Formula & Space group & Method & Remark & Density of states within about 0.4 eV of the Fermi energy [states/eV per atom] \\
\hline
Hf2TiMoO8 & Cm & PBEsol & doubtful: a missing or small moment may come from starting with too little spin, or none & 0.443 \\
Co2AuNiAs2 & P-62m & r2SCAN & doubtful: the average over energy may be far from the value at the Fermi level itself, and can even change the other way & 0.791 \\